Within r2SCAN meta-GGA, P on Si's site next to a vacancy of Zr in ZrSiO4 [I41/amd] (charge -1) (remark: such values missed their lab check, which had only other elements) is found to have a Zr 3d initial-state CLS (binding-energy scale, perfect-crystal reference) of one atom at a distance of 3.3 Å from the defect centre of -0.08 eV, a Zr 3d initial-state CLS (binding-energy scale, perfect-crystal reference) of one atom at a distance of 4.4 Å from the defect centre of -0.91 eV and a Zr 3d initial-state CLS (binding-energy scale, perfect-crystal reference) of one atom at a distance of 4.5 Å from the defect centre of -0.07 eV.
CH2N* dissociation to CH2* + N* on the (110) face of Al-terminated D0₂₃ (ZrAl3-type) ZrAl3 was studied in rev-vdW-DF2 (remark: not checked against measurements), where its ΔrE for separately adsorbed species equals -0.58 eV.
The reaction ZrCp(NMe2)3 → Zr(C5H5)(NMe2)2* + NMe2* (dissociative adsorption) on bare α-quartz SiO2(0001), closed by siloxane bridges (1.44 nm² cell) was studied in rev-vdW-DF2//r2SCAN+rVV10 (remark: not checked against measurements), where its pre-reaction adsorption energy (negative = energetically favorable) equals -0.62 eV.
Within PBEsol at r2SCAN's lattice, S on C's site next to interstitial C in C [Fd-3m] (charge +2, C1 symmetry, local vibrational mode: the highest of 3 found about its light atoms, mainly a stretch of C-C) is found to have a harmonic wavenumber of 1816 cm^-1.
Within r2SCAN+rVV10, a neutral Se atom on P's site in H-covered GaP(001)-2×2 (one H on each dimer, 1.18 nm² cell) (remark: this method missed its lab check; includes a rearrangement of the surface) is found to have a segregation energy from the ninth atomic layer to the top atomic layer (a covered site) (negative if favourable) of -0.56 eV and a segregation energy from the ninth atomic layer to the top atomic layer (a threefold site next to one anion) (negative if favourable) of -1.19 eV.
Within HSE06 hybrid DFT, the (N_i–Sc_Al) defect complex in wurtzite aluminum nitride [P6_3mc] (charge 0, spin 1/2, about Cs symmetry, nucleus: Sc with 6 N at 2.03 to 2.78 Å, part of the defect, 2.08 Å from the atom with the most spin) (remark: not checked against measurements; the sign means little, as η is near 1) is found to have an e²qQ/h of ⁴⁵Sc of -25.6 MHz and an EFG asymmetry (Vxx − Vyy)/Vzz of 0.97.
Within CCSD(T)//ωB97X-D3(BJ), the abstraction reaction WOF4 + SiH3 → WOF3 + SiH3F in the gas phase (remark: the same calculation in ωB97M-V missed its lab check on activation energies; a lower saddle may exist; strong spin-orbit coupling is left out; its basis overbinds saddles with such heavy atoms, so the barrier is probably too low) is found to have a doublet TS enthalpy relative to isolated reactants (T = 298 K) of 24.6 kJ mol⁻¹.
CoSi2 grown by thermal ALD on Si-terminated CoSi2(111) with the pulse sequence Co(iPr-amd)2 → SiH4 → H2 (doses: 10 Pa for 2 s then 100 Pa for 10 s then 100 Pa for 10 s, with 5 s purges, iPr-amd: N,N'-diisopropylacetamidinate) was studied in a mean-field microkinetic model on optB88-vdW//rev-vdW-DF2 (worse than guessing on published processes) (remark: this model missed its lab check; growth from the precursor alone may be false; the precursor already loosens a ligand as it lands; the model has no sink for the precursor's carbon, so any that stays limits growth; saturation is unsure, as dense layers rebuild the surface; self-limited growth, with solid Si3N4 favoured; growth that counts as self-limited may still rise with the dose), where its net Co gain per ALD cycle at a substrate temperature of 400 °C equals 3.8 atoms/nm² and its net Si gain per ALD cycle at a substrate temperature of 400 °C equals 7.5 atoms/nm².
Within r2SCAN+rVV10, tetragonal (P42/nmc) HfO2 with Ti on 12.5% of the cation sites (clamped to the polar phase's (001) plane at +2% biaxial strain, in its own lowest orientation, one quasi-random Hf28Ti4O64 cell) (remark: this method missed its lab check; the tetragonal cell is distorted, and is tetragonal only on average) is found to have a total energy relative to the ferroelectric orthorhombic (Pca2_1) film of 14.4 meV per formula unit.
The band of the antisymmetric Si-C stretch of CH3 bonded to Si (mixed with the rock of CH3 bonded to Si; the lower in wavenumber of 2 such; one mode per cell) at the reacting site after the step SiMe3Cl → SiMe3* + Cl* on p(2×2) buckled-dimer reconstruction of clean Si(100) (1.2 nm² cell) was studied in GGA-PBEsol (remark: not checked against measurements; the product may have lower forms; rough, from few k-points), where its IR band intensity per simulation cell (sum over both field directions parallel to the surface) equals 15 km/mol.
The etch step *RuO3 + *O → RuO4(g) (the Ru is an adatom, and takes O from the terrace) on Ru(0001) with 4.0 O per nm² on its terrace (1.01 nm² cell) was studied in r2SCAN+rVV10 (remark: not checked against measurements; other bonds change too), where its ΔE_rxn (to separated products) equals 5.16 eV, its reaction energy with the adsorbed products as the final state equals 0.68 eV, its energy to desorb the gaseous product equals 4.48 eV and its E_des of the product from its lowest-energy adsorbed state found equals 4.58 eV.
An O atom (bonded to 1 In and 2 Ga; 2.73 Å from the defect) at interstitial H (charge -1; as a hydroxyl; nearest metals In at 2.4 Å, Ga at 2.4 Å, Ga at 2.5 Å, Ga at 2.8 Å and Ga at 3.1 Å) in amorphous In-Ga mixed oxide with a molar In-to-Ga ratio of 1:1 was studied in LAK on r2SCAN geometries (remark: such values missed their lab check; a learned potential made the glass; it may ionize in a larger cell; metals trap two of the electrons, and in HSE06 such forms are almost never as stable as charge +1), where its electric quadrupole coupling constant C_Q of the O-17 nucleus equals 3.55 MHz.
Within r2SCAN meta-GGA, a Zn atom (with a share of the trapped electrons; neighbours O at 1.90, 1.97 and 2.20 Å; nearest metal Zn at 2.37 Å; 2.38 Å from the defect) at interstitial H (charge -1; as a hydroxyl; nearest metals Zn at 2.4 Å, Zn at 2.4 Å, Ga at 2.5 Å, Zn at 2.9 Å and Zn at 3.1 Å) in amorphous Ga-Zn mixed oxide with a molar Ga-to-Zn ratio of 1:2 (remark: a learned potential made the glass; metals trap two of the electrons, and in HSE06 such forms are almost never as stable as charge +1; includes a lasting rearrangement of the glass) is found to have a sphere-projected s population difference for the same atom (defective minus defect-free) of 0.06.
CH3CH(CH3)N adsorbed on Al/Cu-terminated θ-CuAl2(101) was studied in rev-vdW-DF2, where its q_ads (Bader) equals -1.43 e, its work function change upon adsorption at one adsorbate per 1.41 nm² equals -0.28 eV and its highest unscaled harmonic adsorbate frequency ω_max equals 3009 cm^-1.
Within PBEsol on rescaled r2SCAN geometries, a free-standing 3.15 nm thick (100) film of AlOs [Pm-3m] (21 atomic layers, both faces Al-terminated) (remark: this method missed its lab check on elements' work functions) is found to have a Φ of 3.13 eV.
Within rev-vdW-DF2//r2SCAN+rVV10, the reaction Al* + 3 F* + 2 HBr(g) → Al vacancy + AlFBr2(g) + 2 HF(g) at a top Al atom (originally bonded to 5 F) on (11-20) face of alpha-AlF3 (1.39 nm² cell) (remark: r2SCAN+rVV10 missed its lab check on which materials etch) is found to have a total reaction energy per atom removed of 4.01 eV.
the second transition state in the aqueous cleavage of the Sc-N bond of Sc(OH)F(H2O)-NHSc(OH)2(H2O) (a cluster model of ScN) by HF with H3O⁺ (3 further explicit waters, etchant at 1 mol/L, its parts already together, a path on which the metal first binds the new group; at this point: Sc-N breaks and H transfer) was studied in ωB97M-V/SMD//B3LYP-D4, where its Sc(central)–N(leaving) Wiberg index equals 0.15, its partial charge on the central Sc from IAO population analysis equals 1.47 e and its IAO partial charge of the leaving nitrogen atom equals -0.96 e.
Within r2SCAN-D4//ωB97X-D3(BJ), gas-phase ligand exchange between ScBr3 and TiCl4 to form ScBr2Cl and TiBrCl3 (remark: not checked against measurements) is found to have a ΔrH(298 K) of 0.4 kJ mol⁻¹.
HfS2(P-3m1):Nb_Hf 11.1%, 1.7×10²¹ cm⁻³ (bulk layered crystal, periodic array of neutral dopants, at the undoped r2SCAN+rVV10 lattice, no spin-orbit coupling) was studied in HSE06 on r2SCAN+rVV10 geometries (remark: not checked against measurements), where its theoretical bandgap of the undoped material equals 1.851 eV.
SiHI2 on TaSi2(10-12) with Si termination and an Cl precoverage of 9.2 per nm² (1.53 nm² cell) was studied in rev-vdW-DF2 (remark: this method missed its lab check on clean surfaces; the surface itself rearranges; the layer rearranges into a higher form than its reference, and a lower one may exist; the layer has a lower arrangement that the search missed; may include a further rebuilding of the surface; the layer is metastable), where its formation energy relative to HI(g), SiH4(g) and H2(g) equals -0.89 eV.
Within G0W0@ωB97X-D3(BJ)//ωB97X-D3(BJ), gaseous Ru(allyl)I(CO)3 (name: (allyl)tricarbonyliodoruthenium) (remark: not checked against measurements) is found to have an electron binding energy of occupied level 13, numbered downward from the highest with degenerate levels taken together of 19.1 eV, an electron binding energy of occupied level 14, numbered downward from the highest with degenerate levels taken together of 19.3 eV, an electron binding energy of occupied level 15, numbered downward from the highest with degenerate levels taken together of 19.5 eV, an electron binding energy of occupied level 16, numbered downward from the highest with degenerate levels taken together of 19.9 eV, an electron binding energy of occupied level 17, numbered downward from the highest with degenerate levels taken together of 22.4 eV and an electron binding energy of occupied level 18, numbered downward from the highest with degenerate levels taken together of 25.9 eV.
Within r2SCAN meta-GGA, an O atom (bonded to 3 In; to 2 In and 1 Zn without the defect; 1.90 Å from the defect) at an O vacancy (charge +2; the missing O was bonded to 3 In; nearest metals In at 2.0 Å, In at 2.0 Å, In at 2.2 Å, In at 3.4 Å and In at 3.4 Å) in amorphous In-Zn mixed oxide with a molar In-to-Zn ratio of 2:1 (remark: such values missed their lab check; a learned potential made the glass) is found to have an electric quadrupole coupling constant C_Q of the O-17 nucleus of 5.96 MHz and an electric-field-gradient (EFG) asymmetry η of 0.69.
The reaction Si-Si + HCl → Si-Cl + H-Si of one molecule with one Si-Si bond in amorphous Si40O70 (SiOₓ, x = 1.75) (at one 2.35 Å bond picked for a low transition state, with the attacked Si bonded to 3 O and 1 Si, and the leaving Si to 3 O and 1 Si at angles of 105°, 112° and 116° to the bond) was studied in r2SCAN+rVV10 (remark: barely checked against measurements; the glass is a bond-switching model; other bonds change too; probably about 0.2 eV too low, to judge by coupled cluster on molecules), where its E(TS) − E(free molecule) − E(empty glass) equals 0.92 eV and its reaction barrier measured from the molecule's most stable state beside the bond equals 1.41 eV.
An O atom (neighbours Ga at 1.77 Å (which has 3 O), Zn at 1.96 Å (4 O), In at 2.19 Å (5 O); 3.48 Å from the defect) at an O vacancy (charge +2; the missing O was bonded to 1 Ga and 2 Zn; nearest metals Zn at 2.2 Å, Ga at 2.7 Å, Zn at 2.8 Å, Zn at 3.0 Å and Ga at 3.5 Å) in InGaZnO4 quenched into the amorphous state at 3 K ps⁻¹ (1 eV broadening, energy scale calibrated to ZnO's measured peak) was studied in LAK with a full core hole on r2SCAN geometries (remark: such values missed their lab check; a learned potential made the glass; includes a lasting rearrangement of the glass), where its oxygen K-edge photoabsorption onset (defined by σ reaching 0.25 Mb) equals 531.39 eV, its O K-edge XAS intensity-weighted average energy (IWAE, 528–548 eV) equals 538.51 eV, its O K-edge XAS peak position (1st of 5 peaks) equals 532.8 eV, its hν at the 2nd of 5 O K-edge absorption maxima equals 535.1 eV, its O K-edge XAS peak energy E_peak (3rd of 5) equals 537.2 eV and its energy of the 4th of 5 peaks in the oxygen K-edge X-ray absorption spectrum equals 538.8 eV.